Simulation summary

## ScZnCsS$_3$ (Cmcm, #63)
PBEsol results
band strength A of the most intense infrared absorption: 1053 km/mol per formula unit
volume-normalized sum of all IR mode intensities: 17.90 km/mol per Å³
fraction of the total IR intensity in the strongest line: 41 %
maximum phonon frequency ω$_{max}$ at the Gamma point (no NAC): 343 cm-1